Compound, Case, Functional, min. Ge-Ge bond distance [Å], Longest Ge–Ge bond length [Å], Interatomic distance of the Ge-O bond (substrate to adsorbate) [Å]
clean Ge(100)-p(2×2) with buckled dimers, "surface Ge atom (bonded to 3 Ge, and to O of the adsorbate; 0.6 Å below the adsorbate-free surface's top heavy atom) beside intact adsorbed Si(OEt)4, coverage = 0.78/nm2", r²SCAN+rVV10, 2.47, 2.57, 2.11